First-principles data

the (100) Ge4Sn3 surface (space group No. 12) (d_slab = 14.1 Å, hydrogen termination) was studied in r²SCAN+SOC, where its electron affinity equals 4.2 eV. Within r²SCAN+SOC, the (001) surface of BiGaO3 (space group Pcca) (5.0 Å film) is found to have an electron affinity of 3.2 eV.